At the r2SCAN level, the (11$\bar{2}$0) surface of Pb$_{3}$Sn$_{2}$SSe$_{4}$ (space group R3m) (8.5 Å thick film) shows an average nearest-neighbor distance of 2.768 angstrom, an extent of the slab's atomic coordinates along the surface normal of 6.754 angstrom and a separation of the closest pair of atoms of 2.616 angstrom.

According to PBE, the (11$\bar{2}$0) surface of PdNi (space group R$\bar{3}$m) (5.4 Å thick film) has an average nearest-neighbor distance of 2.500 angstrom, an extent of the slab's atomic coordinates along the surface normal of 4.158 angstrom and a separation of the closest pair of atoms of 2.452 angstrom.

At the PBEsol level, a (010) film of NaO2 (about 8 Å thick, with N for the outermost O) shows an average nearest-neighbor distance of 1.607 angstrom, a distance between the outermost atomic planes of 6.555 angstrom and a shortest interatomic distance between a substituted site and the remainder of the film of 1.227 angstrom.

At the PBEsol level, the (311) surface of AuGe$_{2}$ (space group Fm$\bar{3}$m) (3.7 Å thick film) shows an average nearest-neighbor distance of 2.435 angstrom, an extent of the slab's atomic coordinates along the surface normal of 2.742 angstrom and a separation of the closest pair of atoms of 2.424 angstrom.

According to PBEsol, a (10$\bar{1}$0) surface slab of TaN (tantalum nitride) (≈8 Å thick, Ta → Nb substitution at the outermost Ta sites) has an average nearest-neighbor distance of 2.075 angstrom, a distance between the outermost atomic planes of 5.616 angstrom and a shortest interatomic distance between a substituted site and the remainder of the film of 2.058 angstrom.

At the PBE level, the (010) surface of NiGe (nickel germanide) (space group Pmmn) (8.4 Å thick film) shows an average nearest-neighbor distance of 2.384 angstrom, an extent of the slab's atomic coordinates along the surface normal of 6.716 angstrom and a separation of the closest pair of atoms of 2.347 angstrom.

According to PBEsol, the (100) surface of γ-TaNO (6.2 Å thick film) has an average nearest-neighbor distance of 1.954 angstrom, an extent of the slab's atomic coordinates along the surface normal of 4.475 angstrom and a separation of the closest pair of atoms of 1.892 angstrom.

At the LDA level, the (010) surface of HfSiO$_{4}$ (hafnium silicate) (space group Cmmm) (9.7 Å thick film) shows an average nearest-neighbor distance of 1.840 angstrom, an extent of the slab's atomic coordinates along the surface normal of 8.810 angstrom and a separation of the closest pair of atoms of 1.720 angstrom.

At the PBE level, the (11$\bar{2}$0) surface of Ca$_{2}$NF (calcium nitride fluoride) (space group R$\bar{3}$m) (3.5 Å thick film) shows an average nearest-neighbor distance of 2.206 angstrom, an extent of the slab's atomic coordinates along the surface normal of 1.491 angstrom and a separation of the closest pair of atoms of 2.193 angstrom.

At the PBEsol level, the (100) surface of Ga$_{2}$AlP$_{3}$ (space group I$\bar{4}$m2) (3.9 Å thick film) shows an average nearest-neighbor distance of 2.287 angstrom, an extent of the slab's atomic coordinates along the surface normal of 3.389 angstrom and a separation of the closest pair of atoms of 2.281 angstrom.

According to PBE, the (010) surface of MgZn$_{3}$O$_{4}$ (space group Amm2) (11.9 Å thick film) has an average nearest-neighbor distance of 1.931 angstrom, an extent of the slab's atomic coordinates along the surface normal of 10.90 angstrom and a separation of the closest pair of atoms of 1.867 angstrom.

According to PBE, the (110) surface of TaW$_{2}$Mo$_{2}$ (space group I4/mmm) (6.8 Å thick film) has an average nearest-neighbor distance of 2.681 angstrom, an extent of the slab's atomic coordinates along the surface normal of 4.580 angstrom and a separation of the closest pair of atoms of 2.652 angstrom.

At the PBE level, the (11$\bar{2}$0) surface of AgSbSeTe (space group P3m1) (6.4 Å thick film) shows an average nearest-neighbor distance of 2.677 angstrom, an extent of the slab's atomic coordinates along the surface normal of 4.545 angstrom and a separation of the closest pair of atoms of 2.565 angstrom.

At the PBEsol level, the (110) surface of CoMn (space group Pm$\bar{3}$m) (6.0 Å thick film) shows an average nearest-neighbor distance of 2.378 angstrom, an extent of the slab's atomic coordinates along the surface normal of 4.049 angstrom and a separation of the closest pair of atoms of 2.319 angstrom.

At the PBE level, the (11-20) surface of NaYbS2 (space group R-3m) (3.9 Å film) shows an average nearest-neighbor distance of 2.589 angstrom, an extent of the slab's atomic coordinates along the surface normal of 2.201 angstrom and a separation of the closest pair of atoms of 2.526 angstrom.

At the PBE level, the (100) surface of CoCrSi$_{2}$ (space group P2$_{1}$) (13.7 Å thick film) shows an average nearest-neighbor distance of 2.292 angstrom, an extent of the slab's atomic coordinates along the surface normal of 12.77 angstrom and a separation of the closest pair of atoms of 2.215 angstrom.

According to PBE, the (11$\bar{2}$0) surface of PbSiC$_{2}$ (space group P3m1) (6.8 Å thick film) has an average nearest-neighbor distance of 1.933 angstrom, an extent of the slab's atomic coordinates along the surface normal of 5.422 angstrom and a separation of the closest pair of atoms of 1.793 angstrom.

According to PBEsol, a (111) surface slab of Al$_{3}$Ag (≈9 Å thick, Ag → Ga substitution at the outermost Ag sites) has an average nearest-neighbor distance of 2.816 angstrom, a distance between the outermost atomic planes of 6.967 angstrom and a shortest interatomic distance between a substituted site and the remainder of the film of 2.849 angstrom.

At the r2SCAN level, the (11$\bar{2}$0) surface of KLuS$_{2}$ (potassium lutetium sulfide) (space group R$\bar{3}$m) (8.0 Å thick film) shows an average nearest-neighbor distance of 2.721 angstrom, an extent of the slab's atomic coordinates along the surface normal of 6.459 angstrom and a separation of the closest pair of atoms of 2.527 angstrom.

At the PBEsol level, the (11-20) surface of BiInAsSb (space group R3m) (6.2 Å film) shows an average nearest-neighbor distance of 2.830 angstrom, an extent of the slab's atomic coordinates along the surface normal of 4.541 angstrom and a separation of the closest pair of atoms of 2.677 angstrom.

According to PBE+D3(BJ), a nanosheet of WMoS$_{2}$Te$_{2}$ (space group Cm) (layer count 3) has an average nearest-neighbor distance of 2.512 angstrom, a distance between the outermost atomic planes of 16.35 angstrom and an avg. interlayer spacing of 6.475 angstrom.

At the PBEsol level, the (100) surface of PtNiSi2 (space group Pmn21) (14.0 Å film) shows an average nearest-neighbor distance of 2.315 angstrom, an extent of the slab's atomic coordinates along the surface normal of 12.21 angstrom and a separation of the closest pair of atoms of 2.215 angstrom.

At the PBE level, the (100) surface of Cu$_{3}$Al$_{4}$ (space group C2/m) (8.8 Å thick film) shows an average nearest-neighbor distance of 2.588 angstrom, an extent of the slab's atomic coordinates along the surface normal of 8.074 angstrom and a separation of the closest pair of atoms of 2.534 angstrom.

According to PBEsol, a (10$\bar{1}$0) surface slab of Ta$_{2}$NbN$_{3}$ (thickness: approx. 9 Å, indexing: ordered cell, substitution: P for outermost N) has an average nearest-neighbor distance of 2.154 angstrom, a distance between the outermost atomic planes of 9.561 angstrom and a shortest interatomic distance between a substituted site and the remainder of the film of 2.526 angstrom.